First-principles data

Crystal, Symmetry, Case, Functional, Longest distance from La to its first shell of neighbours [Å], Mean transverse strain [%]
LaSc5O9, Cm, -0.8% uniaxial strain along [010], r2SCAN, 2.575, 0.229